DFT results

At the rev-vdW-DF2 level, the band of the Si-H stretch of SiH bonded to three Si (one mode per cell) at the reacting site after the step NH3(g) → NH2* + H* (at the two atoms of one dimer (bare Si and bare Si)) on clean Si(001)-(2×1) surface (2.4 nm² supercell) (remark: the product may have lower forms) shows a harmonic frequency of 2078 1/cm.
At the r²SCAN+rVV10 level, the band of the Si-O stretch of OH bonded to Si (mixed with the bend of OH bonded to Si; motion of the slab's own bonds; 4 modes per cell) at the reacting site before the step O-H* + Si(nPr)(OMe)3 → O-Si(nPr)(OMe)2* + MeOH on hydroxylated (101) face of α-cristobalite SiO2 with 4.9 OH nm⁻² present as single silanols (1.6 nm² supercell) (remark: such values missed their lab check in r2SCAN+rVV10) shows an intensity-weighted harmonic frequency ΣI_iω_i/ΣI_i of 911 1/cm.